First-principles data

r2SCAN run on Ca₃Zn₂S₅ (Pnma) finished: total magnetic moment per atom = 0.00 Bohr magnetons per atom
rev-vdW-DF2 run on SnSiSe₃ (Ibam) finished: total magnetic moment per atom = 0.00 Bohr magnetons per atom